DFT results

## La2Au2Sb (space group No. 127)
r2SCAN+rVV10 results
magnitude of the Au quadrupole coupling constant: 164 MHz
max. NQR freq. (Au): 89.6 MHz

## ScAuGe (space group No. 189)
r²SCAN results
magnitude of the Au quadrupole coupling constant: 123 MHz
max. NQR freq. (Au): 66.5 MHz

## Ca2AuZnSn2 (space group P-6m2)
r²SCAN results
magnitude of the Au quadrupole coupling constant: 420 MHz
max. NQR freq. (Au): 210 MHz

## ordered Mg0.5Hg0.5Se (space group No. 31)
r2SCAN+rVV10 results
magnitude of the Hg quadrupole coupling constant: 11.3 MHz
max. NQR freq. (Hg): 6.14 MHz

## Ca2IrPt3Ge4 (space group P-4m2)
r²SCAN results
magnitude of the Ir quadrupole coupling constant: 33.3 MHz
max. NQR freq. (Ir): 16.6 MHz

## Sc2Ni3IrSn4 (space group No. 115)
r²SCAN results
magnitude of the Ir quadrupole coupling constant: 125 MHz
max. NQR freq. (Ir): 62.3 MHz

## CaAuZn2Al (space group Imm2)
r²SCAN results
magnitude of the Au quadrupole coupling constant: 136 MHz
max. NQR freq. (Au): 69.6 MHz

## BaAuAl2 (space group No. 166)
r²SCAN results
magnitude of the Au quadrupole coupling constant: 261 MHz
max. NQR freq. (Au): 130 MHz